Computed values

An I(Te) center (site 3 of 7) in trigonal Mo₄SeTe₇ in P3m1 (1 of 21 replaced) was studied in r2SCAN+rVV10, where its lattice parameter a equals 3.518 Å, its c-axis length equals 28.10 Å, its average nearest-neighbor distance at the 3-coordinate dopant site equals 2.786 Å and its lattice volume change on a per-atom basis equals 0.016 %.
Within DFT (PBE), a (100) slab of orthorhombic GeNiPdSi in Pmn2₁ (thickness t = 8.4 Å) is found to have a DOS within ~0.2 eV of EF of 0.455 states/eV per atom.